Calculated properties

With PBEsol + Boltzmann transport with a constant mean free path, we obtain for SrBi3 (#221) (r2SCAN-relaxed structure) (remark: not checked against measurements; without dispersion, so weakly bound layers or chains may lie too far apart) an orbital contribution to the transverse MR ratio (3-axis avg., B·λ = 100 T·nm) of 1.6 %, an orbital contribution to the transverse MR ratio (3-axis avg., B·λ = 1000 T·nm) of 40 %, a longitudinal Lorentz-force magnetoresistance Δρ/ρ_0 (three-axis mean, B × mean free path = 100 T nm) of 0.66 % and a longitudinal Lorentz-force magnetoresistance Δρ/ρ_0 (three-axis mean, B × mean free path = 1000 T nm) of 11 %.